Compound  Space group  System  Method  min. optical phonon freq. at Γ (imag. as negative) [cm-1]
ordered In0.4Al0.6As0.6Sb0.4  R3m  -  r2SCAN  29.81
Sr2CdSb2  Cmc21  -0.5% [001] uniaxial strain  HSE06  52.28
Ba2Nb2O7  C2/m  at 16 GPa  PBEsol  -66.69
tantalum phosphide  I41md  biaxial ε∥ = +1.6%, (001) plane  vdW-DF2  121.4